Computed values

PET-MAD-S 1.6+D3(BJ) (machine-learned potential) predicts that Al7P2As3Sb2 (space group R3m) has an incompressibility of 67 GPa. HSE06 predicts that Ba6MgPbO2 (space group Fm-3m) has a cell volume per atom of 34.0 A^3/atom. PBEsol gives CoFe7B4 (space group Amm2) (at 6 GPa) an electronic DOS in a window of about ±0.4 eV centered on the Fermi energy of 0.883 states/eV per atom, a spin polarization near EF of -6.13 % and a highest spin magnetic moment among all atomic sites of 1.773 Bohr magnetons. r2SCAN gives Sn4SiCGe4 (space group P1) (at 1 GPa) a longest C–neighbour distance in the first coordination sphere of 1.893 Å and a volumetric strain of -1.364 %. r2SCAN predicts that Co9AgSn2 (space group P-3m1) (remark: doubtful: it includes the strain energy of another functional's geometry) has a formation energy from the elements of 0.21 eV atom⁻¹. r²SCAN+D3(BJ) predicts that Pt3PdTe8 (space group R-3m) has a cell volume per atom of 26.8 A^3/atom. PET-OMat-S (machine-learned potential) predicts that Ru3RhAl4 (space group Cmmm) (remark: without LO-TO splitting) has a highest optical phonon frequency at Γ of 339 cm^-1. MACE-MPA-0 (machine-learned potential) predicts that Sr2CuAuIn4 (space group Amm2) has a cell volume per atom of 25.7 A^3/atom.